LaRh2Cu2B [Cmm2] by DFT-r2SCAN => Im ε_inter at ħω = 0.5 eV 65, Im ε_inter at ħω = 0.75 eV 49, Im ε_inter at ħω = 1 eV 45, Im ε_inter at ħω = 1.25 eV 29, Im ε_inter at ħω = 1.5 eV 21, Im ε_inter at ħω = 2 eV 18
Zr4NiGe [P4/mcc, #124] by DFT-r2SCAN => Zr 4d partial density of states at the Fermi level per eV per Zr atom 1.00, Ni 3d partial density of states at the Fermi level per eV per Ni atom 0.28, Ge 4s partial density of states at the Fermi level per eV per Ge atom 0.037, Ge 4p partial density of states at the Fermi level per eV per Ge atom 0.19
Ir3InB2 [Pmma] by DFT-r2SCAN => V/N 12.8 Å^3/atom
Cu5Te2Se2 [C2/m, #12] by DFT-r2SCAN => reflectance dip wavelength 550 nm, reflectivity at the bottom of the spectral dip 18 %
VNiPd [Imm2] by DFT-r2SCAN => 3d orbital population per V atom (occupied states) 3.9, vanadium 3d band centre (filled states only, Fermi level at zero) -2.09 eV, 3d orbital population per Ni atom (occupied states) 8.8, nickel 3d band centre (filled states only, Fermi level at zero) -1.91 eV, 4d orbital population per Pd atom (occupied states) 9.2, palladium 4d band centre (filled states only, Fermi level at zero) -3.89 eV
YPd4CuGa2 [R-3m, #166] by DFT-r2SCAN => Im ε_inter at ħω = 3 eV 7.9, Im ε_inter at ħω = 5 eV 6.5
Bi3IrS6 [P21/m, #11] by r2SCAN+rVV10 => hole mass along an axis tilted 3° from [101] 0.70 m₀, hole mass along an axis tilted 17° from [10−1] 1.2 m₀, m*h,b 2.0 m₀
GeS [P63mc, #186] by r2SCAN+rVV10 => E above hull 85 meV atom⁻¹, cohesive energy Ec 3.78 eV atom⁻¹, crystallographic density Dx 3.70 g/cm³ [experiment: GeS (Pnma): cohesive energy 715 kJ/mol (heats of formation); GeS (amorphous): density 3.31 g/cm³ (red-brown form, specific gravity)]